Simulation summary

DFT-HSE06 predicts that RbNaCdF₆ [P312] (strained +3% in shear between [112̄0] and [0001]) (remark: doubtful: the cell isn't fully relaxed) has a DOS near E_F (about ±0.2 eV) of 1.170 states/eV per atom, an E_strained − E_unstrained of 0.136 meV per atom and a shear stress τ of 0.544 GPa.
DFT-r2SCAN gives Ag₂Cu₃Al₂ [C2/m] (uniaxial strain ε = -3% along [001]) a DOS near E_F (about ±0.2 eV) of 0.253 states/eV per atom, an E_strained − E_unstrained of 0.733 meV per atom and a uniaxial stress σ (positive in tension) of -0.569 GPa.
DFT-r2SCAN predicts that AgCu₇ [P4/mmm] has a DOS near E_F (about ±0.2 eV) of 0.286 states/eV per atom.
DFT-PBEsol predicts that Nb₃B₄ [Immm] (-1.6% equibiaxial strain in (100)) has a DOS near E_F (about ±0.2 eV) of 0.279 states/eV per atom, an E_strained − E_unstrained of 10.87 meV per atom and a ⟨σ_∥⟩ (tension positive) of -10.93 GPa.
DFT-HSE06 gives MgCdCu2 [Fm-3m] a DOS near E_F (about ±0.2 eV) of 0.233 states/eV per atom and a mean Fermi velocity ⟨v_F⟩ of 14.78 10⁵ m/s.
DFT-PBEsol gives AgCu₄Sn [F4̄3m] a DOS near E_F (about ±0.2 eV) of 0.387 states/eV per atom, a Drude ħω_p (rms average over x, y and z) of 6.709 eV and a ρ × λ (directional average) of 9.385 10⁻¹⁶ Ω m².
optB86b-vdW predicts that ordered HgS₀.₂₅Se₀.₇₅ [Pmmm] (remark: doubtful) has a DOS near E_F (about ±0.2 eV) of 0.453 states/eV per atom.
DFT (LDA) gives Ir₂PtCu₂Al₃ [Cmm2] a DOS near E_F (about ±0.2 eV) of 0.335 states/eV per atom.
DFT-HSE06 predicts that Zr₄AgAl₃ [Pmmm] has a DOS near E_F (about ±0.2 eV) of 0.665 states/eV per atom.
DFT-PBEsol predicts that Pd₂AuZn₃ [P4/mmm] (+1.5% (001) biaxial strain, out-of-plane dimension fixed) has a DOS near E_F (about ±0.2 eV) of 0.300 states/eV per atom, an E_strained − E_unstrained of 6.340 meV per atom and a ⟨σ_∥⟩ (tension positive) of 4.432 GPa.
DFT (LDA) gives Au₂In₃Sn [P4̄m2] a DOS near E_F (about ±0.2 eV) of 0.296 states/eV per atom.
DFT-r2SCAN gives ZrIrRhNi [Pmmm] a DOS near E_F (about ±0.2 eV) of 0.884 states/eV per atom, a mean Fermi velocity ⟨v_F⟩ of 3.577 10⁵ m/s, a Drude ħω_p (rms average over x, y and z) of 5.215 eV and a ρ × λ (directional average) of 8.446 10⁻¹⁶ Ω m².
MS-B86bl predicts that MoNiAu₂ [P4mm] has a DOS near E_F (about ±0.2 eV) of 0.675 states/eV per atom and a mean Fermi velocity ⟨v_F⟩ of 4.145 10⁵ m/s.
DFT-HSE06 gives Au₂ZnGa₂ [P3̄m1] (lattice fixed to that of Pt₂ZnGa₂) a DOS near E_F (about ±0.2 eV) of 0.163 states/eV per atom.
DFT-r2SCAN gives Cs₂MnI₅Br [I4mm] a DOS near E_F (about ±0.2 eV) of 0.270 states/eV per atom, a spin polarisation in the vicinity of the Fermi level of 37.86 % and a largest atomic spin magnetic moment of 3.636 μ_B.
HSE03 gives Mn₂CoSn [F4̄3m] (under uniaxial strain of +2.4% in the [111] direction, other dimensions fixed) a DOS near E_F (about ±0.2 eV) of 0.646 states/eV per atom, a spin polarisation in the vicinity of the Fermi level of -61.55 %, a largest atomic spin magnetic moment of 4.084 μ_B, an E_strained − E_unstrained of 3.898 meV per atom and a uniaxial stress σ (positive in tension) of 1.842 GPa.